{"compound": "film of cubic PdGa (100) on orthorhombic AuSn₄ (001)", "method": "r²SCAN+rVV10", "work of separation W_sep [J m-2]": 1.43, "minimum distance across the interface d_min [angstrom]": 2.60, "contact potential difference Φ(PdGa) − Φ(AuSn₄) [eV]": 0.0784}
{"compound": "film of orthorhombic BiGaO₃ (001) on rhombohedral Ga₂O₃ (01-12)", "method": "r²SCAN+rVV10", "work of separation W_sep [J m-2]": 1.51, "minimum distance across the interface d_min [angstrom]": 1.83, "interfacial dipole shift [eV]": 1.55}
{"compound": "P63/mmc Zr(0001) on I-42d CaGeN2(001)", "method": "r²SCAN+rVV10 with HSE06 band edges", "remark": "this method failed a lab check: a barrier's change between two metals on one substrate", "Ec − EF at the interface [eV]": 1.71, "EF − Ev at the interface [eV]": 2.30}
{"compound": "CaWO₄ (112) (scheelite type) with a Bi (0001) overlayer", "method": "r²SCAN+rVV10", "remark": "this method failed a lab check: a work of adhesion's change between two substrates", "work of separation W_sep [J m-2]": 0.330, "adhesion work (no more than twice the surface energy of the metal) [J m-2]": 0.326}
{"compound": "P63/mmc Zr(0001) on F-43m BN(110)", "method": "r²SCAN+rVV10", "remark": "this method failed a lab check: work of separation", "work of separation W_sep [J m-2]": 2.77}
{"compound": "Nb₅Te₄", "space_group": "I4/m, tetragonal", "method": "r2SCAN", "shear modulus G [GPa]": 41, "elastic modulus [GPa]": 105}
{"compound": "Sn-terminated CaSnO₃ (010) (orthorhombic perovskite type) with a Ru (0001) overlayer", "method": "r²SCAN+rVV10", "interface spacing [angstrom]": 1.76}
{"compound": "film of cubic Pt (100) on orthorhombic Pd₃Te₂ (021), lattice match 2", "method": "r²SCAN+rVV10", "work of separation W_sep [J m-2]": 2.93, "minimum distance across the interface d_min [angstrom]": 2.64, "contact potential difference Φ(Pt) − Φ(Pd₃Te₂) [eV]": 1.02}